Calculated properties

formula & symmetry & method & remark & E_mix (ref. Cd3F2Br4 and Cd3F2Cl4, both I4/mmm) [meV atom⁻¹] \\
\hline
orthorhombic Br2 Cd3 Cl2 F2 & Fmmm, no. 69 & r²SCAN & doubtful: the cell and its end members may not have kept one structure & -1.274 \\
orthorhombic Br1 Cd3 Cl3 F2 & Fmm2, no. 42 & SevenNet-0 (machine-learned potential) & doubtful: the cell and its end members may not have kept one structure & 0.006 \\